First-principles data

Crystal, Case, Method, Remark, ¹⁷O quadrupolar coupling constant C_Q [MHz]
amorphous InGaZnO4 (cooled at 270 K/ps), "O atom (bonded to 1 In, 2 Ga and 1 Zn; 2.67 Å from the defect) at an O vacancy (charge +2; the missing O was bonded to 2 In, 1 Ga and 1 Zn; nearest metals In at 2.3 Å, Zn at 2.5 Å, In at 3.0 Å, Ga at 3.3 Å and Ga at 3.4 Å)", HSE06 on r2SCAN geometries, such values missed their lab check; a learned potential made the glass; includes a lasting rearrangement of the glass, 1.53